tetragonal TbOI (space group No. 129) was studied in r²SCAN+rVV10, where its density equals 7.07 g/cm3 and its energy relative to competing phases equals -174 meV per atom. Within r2SCAN, monoclinic Bi2HgSe2Cl4 (space group No. 12) is found to have a magnetization M of 0.00 μ_B/atom.